* ZnIn$_2$Te$_2$Se$_2$ [P1, #1]: r²SCAN and r²SCAN+rVV10 ε(0) 11.1
* KFeMo2O8 [P-3m1]: r²SCAN+U and HSE06 ε(0) 8.9
* Ag$_2$ZnZr$_2$F$_{14}$ (silver zinc zirconium fluoride) [C2/m, #12]: r²SCAN and HSE06 ε(0) 8.7
* ZrRhBi [F-43m]: r2SCAN ε(0) 24.1
* Co$_4$Ta$_2$O$_9$ (cobalt tantalum oxide) [P-3c1, #165]: r²SCAN+U and HSE06 ε(0) 15.7
* NaGdTiO$_4$ (sodium gadolinium titanium oxide) [P4/nmm, #129]: r²SCAN and HSE06 ε(0) 31.4
* Rb$_2$Co$_3$S$_4$ (rubidium cobalt sulfide) [Ibam, #72]: r²SCAN and HSE06 ε(0) 8.6
* PrP$_3$O$_9$·3H$_2$O [P-6, #174]: r2SCAN ε(0) 6.2
* KMoO$_2$(PO$_4$) [Fddd, #70]: r2SCAN ε(0) 9.5
* HfS2 [Fd-3m]: r2SCAN ε(0) 34.4 [observed: HfS2 (CdI2 type, P-3m1): static permittivity = 20.5 (in the basal plane, 298 K, from oscillator fit to reflectance, infrared reflectance)]
* CrSiF$_6$·4H$_2$O [P2$_1$/c, #14]: r²SCAN+U+rVV10 and HSE06 ε(0) 5.1
* Li4P2O7 [P-1]: r2SCAN ε(0) 5.2
* SrAl$_2$Se$_2$S$_2$ [Cccm, #66]: r²SCAN and r²SCAN+rVV10 ε(0) 8.3
* Ga2AlCrO6 [R3]: r²SCAN+U and HSE06 ε(0) 12.1
* In$_3$PS$_3$ [Pmn2$_1$, #31]: r²SCAN and r²SCAN+rVV10 ε(0) 11.4
* LaAuOSe [Cmme, #67]: r2SCAN ε(0) 18.1